Computed values

We ran PBEsol on Co8Pd3 (space group C2/m, monoclinic) and found that its magnetic moment is 1.34 μB per atom. When CoGaNb6 (space group Pm-3, cubic) is calculated with r²SCAN, the magnetic moment is 0.17 μB per atom. We ran PBEsol0 on CaCoF5 (space group C2/m, monoclinic) (-3% biaxial strain in the (001) plane) and found that its magnetic moment is 0.00 μB per atom. When FeIr2Zn (space group P4/mmm, tetragonal) (+3% biaxial strain in the (001) plane, other dimensions held) is calculated with PBEsol, the magnetic moment is 0.00 μB per atom. When CsTmS2 (space group R-3m) (+2% biaxial strain in the (0001) plane) is calculated with r²SCAN, the magnetic moment is 0.50 μB per atom. When Co3Ir3TaW (space group Amm2, orthorhombic) (at 20 GPa) is calculated with v2-sregTM, the magnetic moment is 0.25 μB per atom. We ran r²SCAN on Fe9Ge (space group C2/m, monoclinic) (+2.4% uniaxial strain along [001]) and found that its magnetic moment is 2.25 μB per atom. When yttrium orthoferrite (space group R-3c, rhombohedral) is calculated with HSE06, the magnetic moment is 1.00 μB per atom. When NiGeS3 (space group P-31m) is calculated with r2SCAN+rVV10, the magnetic moment is 0.20 μB per atom. When FeIrPtGa (space group F-43m) is calculated with r²SCAN, the magnetic moment is 0.93 μB per atom. We ran PBEsol+SOC on AuFe2MoN (space group P4/mmm, tetragonal) and found that its magnetic moment is 0.97 μB per atom. When CMn2Sb (space group P63/mmc, hexagonal) is calculated with HISS (remark: doubtful: it relaxed to a cell whose proportions differ from the given one's by over 8%), the magnetic moment is 2.19 μB per atom. When Fe5Ta4Ti (space group P4/mmm, tetragonal) is calculated with mBEEF (remark: doubtful), the magnetic moment is 0.41 μB per atom. We ran HSE12s on Br12OsS2 (space group C2/m, monoclinic) (on the lattice of OsSe2Br12) and found that its magnetic moment is 0.13 μB per atom. We ran PBEsol on Mn6N2SnZn (space group P4/mmm, tetragonal) (on the lattice of Mn6ZnGeN2) and found that its magnetic moment is 0.57 μB per atom. We ran r²SCAN on Cr3Ge (space group Fm-3m, cubic) and found that its magnetic moment is 0.50 μB per atom.